We ran HSE06 hybrid DFT on monoclinic CuAcRbO₃ (space group C2/m) and found that its theoretical E_g^dir is 3.27 eV and its theoretical E_g (with SOC) is 3.06 eV.